First-principles data

Crystal  System  Theory  Remark  Result
gas-phase dissociation YCl2(OMe) → YCl2 + OCH3  -  CCSD(T)//ωB97X-D3(BJ)  not checked against measurements  BDE at 0 K 5.16 eV
[MoF₃(H₂O)₃] species in an aqueous medium  octahedral, quartet  B3LYP-D4/C-PCM with no outer waters  -  bond length r(O-H) at the H bearing the most positive charge 0.972 angstrom; vibrational ZPE 207.0 kJ/mol; coordination number of Mo 6
In-Ga-Zn oxide (amorphous, 2:3:1 metal atomic ratio)  In atom (bonded to 5 O; 3.29 Å from the defect) at an O vacancy (charge +2; the missing O was bonded to 1 In, 1 Ga and 1 Zn; nearest metals In at 2.8 Å, Zn at 2.9 Å, Ga at 3.1 Å, In at 3.3 Å and Ga at 3.5 Å)  DFT (r2SCAN)  such values missed their lab check, which had only other elements; a learned potential made the glass; includes a lasting rearrangement of the glass; the sign means little, as η is near 1  ¹¹⁵In nuclear quadrupole coupling constant (C_Q) -160 MHz; EFG tensor asymmetry 0.90
midpoint configuration between AbC AcB and AbC BaC in antiparallel-stacked bilayer HfS₂  at +2% biaxial strain, sites lettered from the bottom, anions in capitals  DFT-LDA  not checked against measurements  energy difference relative to the AbC AcB stacking configuration 10.93 meV per unit cell; interlayer gap Δz between the interfacial atomic planes 2.990 angstrom
Ir(111)-(2×2)-O (θ = 1/4, fcc sites)  surface O atom (bonded to H, and to P of the adsorbate; 1.8 Å above the adsorbate-free surface's top heavy atom) beside reacted PH3 (split into HP (on Ir and O), OH (with O from the slab, with no bond to the surface) and H (on Ir)), coverage 0.98 per nm²  PBEsol ΔSCF on r²SCAN+rVV10 geometries  its lab check passed, but had no case like this; other products may be lower  O 1s binding energy (referenced to the Fermi level, calibrated to one measured line) 531.97 eV
gaseous Se(OMe)2  name: dimethoxoselenium  B2GP-PLYP-D3(BJ)//ωB97X-D3(BJ)  not checked against measurements  vertical ionisation energy (VIE) 8.61 eV; AIE 8.14 eV; EA_ad 0.79 eV; VDE of the anion 2.80 eV
elementary step MoF₆* + * → MoF₅* + F* on Mo(321)  -  harmonic transition-state theory on rev-vdW-DF2  this method missed its lab check on barriers; it probably has a faster way to split; no saddle, as the path falls straight to the products; a reactant or product has no intact minimum; further bonds break past the saddle  log₁₀(k_−1/s⁻¹), reverse step, per site with θ = 1 for each reacting adsorbate, T = 300 °C -8.5
gas-phase reaction Zn(NMe2)2 + NH3 → Zn(NH2)(NMe2) + HNMe2  -  transition-state theory on PBE0-D3(BJ)  not checked against measurements; the barrier from the reactants' complex may be much higher  decadic logarithm of the rate per molecule (s⁻¹) at T = 200 °C with 100 Pa of the co-reactant 3.0; decadic logarithm of the rate per molecule (s⁻¹) at T = 300 °C with 100 Pa of the co-reactant 3.0; decadic logarithm of the rate per molecule (s⁻¹) at T = 400 °C with 100 Pa of the co-reactant 3.0